Simulation summary

α-Cu3V2O8 (P-1) by r²SCAN+U+rVV10 -> elongation of the equilibrium shape 1.04, flatness of the equilibrium shape 1.14, share of the equilibrium shape on its main form of face 20 %, mean surface energy of the equilibrium shape 0.80 J/m², formation energy of a 5 nm particle -1.541 eV per atom, sphericity of the equilibrium shape 0.91